| crystal | symmetry | case | method | remark | result |
|---|---|---|---|---|---|
| Y3WB7 | Cmcm | holes | r2SCAN+SOC | The undoped crystal's own electrons and holes change the coefficient by 10 μV/K or more up to 10²¹ per cm³ at 300 K, up to 10²¹ at 600 K and up to 10²¹ at 900 K, and the second set's often at heavier doping and lower temperature too. Those values, of which some even have their sign reversed, hang on the overlap, and on giving electrons and holes the same relaxation time. r2SCAN can close a real gap. HSE06 gives these bands no gap | Seebeck coefficient S at T = 600 K and doping concentration 1e+19 cm⁻³ -7 μV/K; Seebeck coefficient S at T = 600 K and doping concentration 1e+20 cm⁻³ -2 μV/K |
| TaNb2Au intermetallic | P4mm, No. 99 | - | r²SCAN | - | Au-site V_zz -18.9 ×10²¹ V/m²; electric field gradient asymmetry η at the gold nucleus 0.00 |
| Ta2OsB2 | P4/mnc | - | r²SCAN | - | electric field gradient asymmetry η at the tantalum nucleus 0.56; Os-site V_zz -6.91 ×10²¹ V/m²; electric field gradient asymmetry η at the osmium nucleus 0.00 |
| V2Pd4Au3 | C2/m | - | r²SCAN | - | E_above_hull 41 meV atom⁻¹ |
| Ni2PdPt intermetallic | Cmmm, No. 65 | - | r2SCAN+SOC | - | orbital magnetic moment of palladium with spins along the b axis 0.022 μB; orbital magnetic moment of platinum with spins along the b axis 0.083 μB; Ni orbital moment for magnetization along the a axis 0.047 μB; Pt orbital moment for magnetization along the a axis 0.086 μB |
| La2Pt3AuSn4 | P-4m2 | - | r²SCAN | - | absolute value of the nuclear quadrupole coupling constant of gold 125 MHz; maximum gold nuclear quadrupole resonance (NQR) frequency 62.4 MHz |
| zirconium chromium boride ZrCrB4 | Cmmm, No. 65 | - | r2SCAN+SOC | - | Cr orbital moment for magnetization along the a axis -0.007 μB |
| copper gallium aluminum selenide Cu3GaAl2Se6 | C2, No. 5 | - | HSE06+SOC | - | intrinsic electron or hole concentration at 900 K 2.4e+14 cm⁻³ |